Simulation summary

PBE gives orthorhombic La4Pt3Si2Te2 in No. 44 a formation energy per atom of -1.3 eV/atom.
r²SCAN gives chalcopyrite CuInSe2 in No. 122 a formation energy per atom of -0.6 eV/atom. Experimentally, CuInSe2 (I-42d) has a formation enthalpy of -200 kJ/mol, or -0.52 eV/atom.